First-principles data

When ScSb3Se2Te4 (Pm) is calculated with PBE+D3(BJ), the unit-cell parameter a is 7.232 Å, the cell length b is 4.114 Å, the lattice constant c is 10.11 Å, the density is 6.142 g cm⁻³, the mean nearest-neighbour distance is 2.846 Å and the β (conventional cell) is 104.1 degrees.
We ran PBEsol on MnFe2Ni3 (Pmmm, orthorhombic) and found that its largest Ni–ligand distance in the first coordination shell is 2.488 Å.
When rock-salt silver chloride (under uniaxial strain of +1.5% in the [110] direction) is calculated with GFN1-xTB (tight binding), the calculated bandgap is 1.85 eV. As measured, unstrained AgCl (rock-salt, Fm-3m) has a band gap of 3.2 eV (300 K, indirect).
We ran PBE+D3(BJ) on monoclinic niobium ditelluride (P = 6 GPa) and found that its electronic DOS g(E_F) is 0.388 states/eV per atom.